| compound | symmetry | case | method | remark | result |
|---|---|---|---|---|---|
| a-InGaZnO (In:Ga:Zn = 5:1:6) | - | O atom (bonded to 1 In, 1 Ga and 1 Zn; 2.96 Å from the defect) at an O vacancy holding one H (charge +1; as H on metal; the missing O was bonded to 1 In, 1 Ga and 1 Zn; nearest metals Ga at 1.8 Å, In at 2.0 Å, Zn at 2.8 Å, In at 3.4 Å and Zn at 3.7 Å) | r2SCAN | not checked against measurements; a learned potential made the glass; without the cell's charged background, about 0.2 eV higher per unit of positive charge; with the core hole its sign may differ | initial-state oxygen 1s core-electron binding energy minus its mean value in the film without defects 0.34 eV; ΔEB(O 1s, initial state) with respect to the same site in the defect-free cell 0.21 eV |
| InGaZnO4 | P2/m | phosphorus-for-oxygen substitution, row-ordered Ga/Zn, q = +2, S = 1/2, O site coordinated by 2 Ga and 2 Zn (mean distance 2.03 Å), approximately C1 symmetry | PBEsol on HSE06 geometries | this charge is never the stable one | total spin population on the Ga atoms 0.05 electrons; total spin population on the In atoms 0.01 electrons; total spin population on the O atoms 0.38 electrons; total spin population on the P atoms 0.43 electrons; total spin population on the Zn atoms 0.13 electrons |
| methylated a-SiO2 (SiOCH model) with 2.8 Si-CH3 and 1.4 OH per nm² | - | reaction [C4H12NSi]* + Ru(C6H6)(chd) → [C4H12NSi]Ru(C6H6)* + chd (Ru(C6H6)(chd) = (benzene)(1,3-cyclohexadiene)ruthenium) at a full inhibitor layer of bis(dimethylamino)dimethylsilane (bound by SiMe2(NMe2)2 + H* → SiC4H12N* + C2H7N; 0.7 per nm²), surface cell area 1.45 nm² | optB88-vdW//r2SCAN+rVV10 | not checked against measurements; one patch of a glass that a learned potential made; the slab may have a lower form | reaction energy from the separated reactants to the separated products 2.05 eV |
| amorphous In-Ga oxide (In:Ga = 1:1) | - | O atom (bonded to 2 In and 2 Ga; 2.73 Å from the defect) at an O vacancy holding one H (charge -1; as H on metal; the missing O was bonded to 3 In and 1 Ga; nearest metals In at 2.0 Å, Ga at 2.1 Å, In at 2.2 Å, In at 2.4 Å and Ga at 3.2 Å) | r2SCAN | such values missed their lab check; a learned potential made the glass; it may ionize in a larger cell; metals trap two of the electrons, and in HSE06 such forms are almost never as stable as charge +1 | ¹⁷O quadrupolar coupling constant C_Q -1.86 MHz; EFG asymmetry parameter η 0.75 |
| indium zinc oxide (amorphous, 1 In per 1 Zn) | - | O atom (neighbours Zn at 2.00 Å (which has 4 O), Zn at 2.01 Å (4 O), In at 2.09 Å (5 O), In at 2.25 Å (6 O)), pristine, quenched model 4 | HSE06 ΔSCF on r2SCAN geometries | not checked against measurements; a learned potential made the glass | O 1s chemical shift in binding energy, referenced to the average of all O sites in the defect-free film 0.08 eV |
| clean Si(001)-(2×1) | - | reaction SiH2Cl2(g) → SiH2Cl* + Cl* (dissociative adsorption; the two halves go to the two atoms of one dimer) at whichever two nearby dimer atoms give the lowest path (bare Si and bare Si), 2.36 nm² supercell | transition-state theory on HSE06-D3(BJ)//r2SCAN+rVV10 | r2SCAN+rVV10 missed its lab check on barriers | log₁₀ of the first-order rate constant for reaction from the adsorbed state, in s⁻¹, at 800 °C 11.7; log₁₀ of the first-order rate constant for reaction from the adsorbed state, in s⁻¹, at 1000 °C 11.7 |
| HfZrO4 | Pc | Al on Zr's site next to a vacancy of O, polar orthorhombic phase, Hf and Zr in alternate (001) planes, charge +2, spin 1/2, on the O site with 2 Hf and 2 Zr at a mean 2.19 Å, about C1 symmetry | DD-PBE0 on HSE06 geometries | - | total spin population on the Al atoms -0.01 electrons; total spin population on the Hf atoms -0.01 electrons; total spin population on the O atoms 1.03 electrons; total spin population on the Zr atoms -0.01 electrons |
| substitutional Al_Ti in the a-Ta2O5-based stack between TiN(001) electrodes, O excess 5.2 nm⁻² | - | interface 1, first electrode layer from the oxide, 5 nitrogen and 1 oxygen neighbours, N = 8.6×10¹³ cm⁻² | PBEsol | one site in one model | Bader charge of the Al atom 2.47 e |
| adsorbate-free α-Al2O3(0001) | - | ordered monolayer of the thiol C6H5F9S (R-SH → RS* + H*, R = 1H,1H,2H,2H-perfluorohexyl, H* on a surface anion), Γ = 2.56 molecules nm⁻², 1/cell | rev-vdW-DF2 | this kind of calculation missed its lab check; such tilts were far too large | chain tilt with respect to the substrate normal 58 ° |
| reaction Ru(CH2CHCHCH2)(PhEt)(g) + 12 NH3(g) → Ru(s) + 12 HCN(g) + 20 H2(g) | - | PhEt: ethylbenzene | ωB97M-V with measured sublimation enthalpies | this method missed its lab check | enthalpy change of the reaction at 298 K 21.22 eV |
| Li2Tl | Cmcm | r2SCAN-relaxed structure, a < c < b | r2SCAN + Boltzmann transport with a constant mean free path | this method missed its lab check | ordinary Hall coefficient for B ∥ a and ωcτ ≪ 1 at 295 K (RH < 0 for electrons) 2.62 ×10⁻¹⁰ m³/C; ordinary Hall coefficient for B ∥ b and ωcτ ≪ 1 at 295 K (RH < 0 for electrons) 1.82 ×10⁻¹⁰ m³/C; normal Hall coefficient at 295 K in a weak magnetic field parallel to c (negative for n-type conduction) 0.960 ×10⁻¹⁰ m³/C; low-field ordinary Hall constant at 295 K, averaged over field directions (positive if hole-like) 1.80 ×10⁻¹⁰ m³/C |
| HfO2(001) (monoclinic, hydroxylated, 7.6 bridging OH/nm²) | - | band of the O-H stretch of hydrogen-bonded OH bonded to two Hf (the higher in wavenumber of 2 such; one mode per cell) at the reacting site after the step O-H* + HfCl4 → O-HfCl3* + HCl, 1.1 nm² surface cell | r2SCAN+rVV10 | the product may have lower forms | mean bond distance of the stretching bonds 0.976 Å; Cartesian IFC between the bonded atoms in the bond direction 42.7 eV/Å²; H···O H-bond distance 2.10 Å |